First-principles data

crystal	symmetry	system	theory	remark	highest-frequency Γ mode without LO–TO splitting [cm^-1]
NbPtAl2	P4/mmm	-0.75% uniaxial strain along [001]	r2SCAN	without LO-TO splitting	342